Simulation summary

| formula | space group | system | method | computed lowest direct bandgap [eV] |
|---|---|---|---|---|
| TaO2H | R3m, rhombohedral | - | LDA (VWN) | 3.576 |
| CsSbO2 | C2/c, monoclinic | - | DD-PBE0 | 4.311 |
| Ca3Mg2Cu2As4 | P-3m1, trigonal | fixed Sr3Mg2Cu2As4 cell | HISS | 1.291 |
| Ag2HgGeSe2Te2 | Fmm2, orthorhombic | fixed Ag2HgSnSe2Te2 cell | DFT-HSE06 | 0.211 |
| Cs2Na2SeIBr | I4mm, tetragonal | - | DFT-HSE06 | 3.273 |
| Hg2SnSiP4 | I-4 | - | HISS | 1.545 |
| AlHCl | I4/mmm, tetragonal | fixed InHCl cell | DFT-HSE06 | 3.295 |
| BeZn2CdSe4 | P-42m | on the lattice of BeZn2CdS4 | GW (G₀W₀@PBE) | 3.078 |